First-principles data

Crystal; Symmetry; Theory; Remark; Enthalpy of mixing ΔH_mix from the I-4 end members HfZr2TiO8 and HfGe2TiO8 [meV/atom]
HfZrGeTiO8; I-4; DFT (PBEsol); doubtful: the cell and its end members may not have kept one structure; -50.15